intermetallic Ba$_2$MgAg$_4$Sn$_3$ [P$\bar{4}$m2] by r2SCAN -> electronic density of states at the Fermi level N(E$_F$) 0.40 per eV per atom
indium gallium sulfide (InGaS$_2$) [I4/mcm] by r2SCAN -> electronic density of states at the Fermi level N(E$_F$) 0.026 per eV per atom
holmium platinum germanide (HoPtGe$_2$) [Immm] by r2SCAN -> electronic density of states at the Fermi level N(E$_F$) 0.26 per eV per atom
intermetallic Sc$_5$CoIr$_4$ [P4/mmm] by r2SCAN -> electronic density of states at the Fermi level N(E$_F$) 0.22 per eV per atom
TiTa8W2 [C2/m] by r2SCAN -> electronic density of states at the Fermi level N(E$_F$) 1.03 per eV per atom
intermetallic Pd$_7$Pt$_3$ [C2/m] by r2SCAN -> electronic density of states at the Fermi level N(E$_F$) 1.47 per eV per atom
intermetallic Mg$_3$In$_3$Ga$_2$ [C2/m] by r2SCAN -> electronic density of states at the Fermi level N(E$_F$) 0.38 per eV per atom
intermetallic Pt$_2$CuZn [Fm$\bar{3}$m] by r2SCAN -> electronic density of states at the Fermi level N(E$_F$) 0.16 per eV per atom
MgCu3Au4 [Pmma] by r2SCAN -> electronic density of states at the Fermi level N(E$_F$) 0.29 per eV per atom
intermetallic Y$_5$MgRu$_4$ [P4/mmm] by r2SCAN -> electronic density of states at the Fermi level N(E$_F$) 0.57 per eV per atom
yttrium iridium silicide (Y$_2$Ir$_3$Si$_5$) [Ibam] by r2SCAN -> electronic density of states at the Fermi level N(E$_F$) 0.33 per eV per atom
lanthanum magnesium phosphide (La$_2$MgP$_2$) [P4/mbm] by r2SCAN -> electronic density of states at the Fermi level N(E$_F$) 0.12 per eV per atom